Formula & System & Functional & Remark & Defect-induced shift of the same atom's O K-edge onset [eV] & Change in oxygen K-edge X-ray absorption centroid energy from that of the same atom without the defect [eV] \\
\hline
amorphous Ga-Zn oxide (Ga:Zn = 1:1) & O atom (neighbours Ga at 1.86 Å (which has 4 O), Ga at 1.94 Å (3 O), Zn at 1.94 Å (4 O); 3.08 Å from the defect) at an O vacancy (charge 0; the missing O was bonded to 1 Ga and 2 Zn; nearest metals Ga at 1.4 Å, Zn at 1.6 Å, Zn at 2.2 Å, Ga at 3.1 Å and Ga at 3.5 Å) & r²SCAN with half a core hole & such values missed their lab check; a learned potential made the glass & -0.86 & -0.24 \\
non-crystalline InGaZnO$_{4}$ formed by cooling at 3 kelvin per picosecond & O atom (neighbours Ga at 1.85 Å (which has 5 O), Zn at 2.15 Å (4 O), In at 2.23 Å (6 O), In at 2.25 Å (5 O); 2.44 Å from the defect) at an O vacancy (charge +2; the missing O was bonded to 2 In and 1 Ga; nearest metals Ga at 2.3 Å, In at 2.5 Å, Zn at 2.6 Å, In at 2.9 Å and Zn at 3.2 Å) & r²SCAN with a full core hole & such values missed their lab check; a learned potential made the glass; includes a lasting rearrangement of the glass & 0.35 & 0.03 \\
amorphous In-Zn oxide (In:Zn = 5:1) & O atom (neighbours In at 2.10 Å (which has 5 O), In at 2.14 Å (5 O), In at 2.19 Å (5 O); 3.18 Å from the defect) at an O vacancy (charge +2; the missing O was bonded to 3 In; nearest metals In at 2.3 Å, In at 2.5 Å, In at 3.2 Å, In at 3.6 Å and In at 3.7 Å) & r²SCAN with a full core hole & such values missed their lab check; a learned potential made the glass; includes a lasting rearrangement of the glass & -0.64 & 0.36 \\
amorphous phase of In-Ga-Zn-O with 2:1:3 cation stoichiometry & O atom (neighbours Zn at 1.85 Å (which has 3 O), Zn at 1.93 Å (4 O), In at 2.07 Å (5 O); 3.37 Å from the defect) at an O vacancy (charge +2; the missing O was bonded to 1 Ga and 3 Zn; nearest metals Zn at 2.3 Å, Zn at 2.4 Å, Zn at 2.6 Å, Ga at 3.0 Å and Zn at 3.4 Å) & r²SCAN with a full core hole & such values missed their lab check; a learned potential made the glass & 0.18 & 0.06 \\
non-crystalline In-Zn oxide of metal composition In:Zn = 2:1 & O atom (neighbours In at 2.03 Å (which has 4 O), In at 2.05 Å (4 O), In at 2.17 Å (6 O); 2.59 Å from the defect) at an O vacancy (charge +2; the missing O was bonded to 4 In; nearest metals In at 2.4 Å, In at 2.5 Å, In at 2.5 Å, In at 2.7 Å and Zn at 3.5 Å) & r²SCAN with half a core hole & such values missed their lab check; a learned potential made the glass & -0.31 & -0.12 \\
amorphous phase of In-Ga-Zn-O with 10:1:1 cation stoichiometry & O atom (neighbours In at 2.05 Å (which has 6 O), In at 2.10 Å (5 O), In at 2.10 Å (5 O); 2.07 Å from the defect) at an O vacancy (charge +2; the missing O was bonded to 3 In; nearest metals In at 1.8 Å, In at 2.4 Å, In at 2.5 Å, In at 3.2 Å and In at 3.3 Å) & r²SCAN with a full core hole & such values missed their lab check; a learned potential made the glass & -0.31 & 0.74 \\
non-crystalline In-Ga oxide of metal composition In:Ga = 1:2 & O atom (of a hydroxyl; neighbours Ga at 1.90 Å (which has 4 O), Ga at 2.15 Å (6 O), In at 2.59 Å (5 O); H at 0.986 Å; 0.99 Å from the defect) at interstitial H (charge +1; as a hydroxyl; nearest metals Ga at 2.3 Å, Ga at 2.7 Å, In at 2.7 Å, Ga at 2.8 Å and Ga at 2.9 Å) & r²SCAN with half a core hole & such values missed their lab check; a learned potential made the glass; includes a lasting rearrangement of the glass & 1.71 & 1.54 \\
amorphous In-Ga-Zn oxide (In:Ga:Zn = 1:4:1) & O atom (of a hydroxyl; neighbours Ga at 1.83 Å (which has 4 O), Zn at 2.01 Å (5 O); H at 1.008 Å; 1.01 Å from the defect) at interstitial H (charge +1; as a hydroxyl; nearest metals Ga at 2.3 Å, Ga at 2.4 Å, Zn at 2.5 Å, Zn at 2.6 Å and Ga at 3.1 Å) & LAK with a full core hole on r²SCAN geometries & such values missed their lab check; a learned potential made the glass & 2.13 & 1.04 \\
amorphous In-Zn oxide (In:Zn = 1:5) & O atom (of a hydroxyl; neighbours Zn at 1.99 Å (which has 4 O), Zn at 2.00 Å (4 O), Zn at 2.08 Å (4 O); H at 0.977 Å; 0.98 Å from the defect) at interstitial H (charge +1; as a hydroxyl; nearest metals Zn at 2.5 Å, Zn at 2.5 Å, Zn at 2.5 Å, Zn at 2.6 Å and Zn at 2.7 Å) & LAK with a full core hole on r²SCAN geometries & such values missed their lab check; a learned potential made the glass & 2.28 & 1.04 \\
non-crystalline In-Ga oxide of metal composition In:Ga = 1:5 & O atom (neighbours Ga at 1.79 Å (which has 4 O), In at 2.00 Å (4 O); 2.5 Å from the defect) at an O vacancy (charge +2; the missing O was bonded to 4 Ga; nearest metals Ga at 2.2 Å, Ga at 2.3 Å, Ga at 3.1 Å, Ga at 3.1 Å and Ga at 3.1 Å) & LAK with a full core hole on r²SCAN geometries & such values missed their lab check; a learned potential made the glass; includes a lasting rearrangement of the glass & -2.09 & -0.37 \\
amorphous In-Zn oxide (In:Zn = 1:1) & O atom (of a hydroxyl; neighbours Zn at 2.18 Å (which has 5 O), In at 2.24 Å (5 O), In at 2.25 Å (5 O); H at 0.986 Å; 0.99 Å from the defect) at interstitial H (charge +1; as a hydroxyl; nearest metals Zn at 2.3 Å, Zn at 2.3 Å, Zn at 2.6 Å, In at 2.6 Å and In at 2.8 Å) & r²SCAN with a full core hole & such values missed their lab check; a learned potential made the glass & 1.66 & 1.10 \\
non-crystalline Ga-Zn oxide of metal composition Ga:Zn = 1:5 & O atom (of a hydroxyl; neighbours Zn at 1.99 Å (which has 4 O), Zn at 2.00 Å (5 O), Zn at 2.07 Å (5 O); H at 1.008 Å; 1.01 Å from the defect) at interstitial H (charge +1; as a hydroxyl; nearest metals Zn at 2.4 Å, Zn at 2.5 Å, Zn at 2.5 Å, Zn at 2.6 Å and Zn at 2.8 Å) & r²SCAN with a full core hole & such values missed their lab check; a learned potential made the glass; includes a lasting rearrangement of the glass & 1.75 & 1.32 \\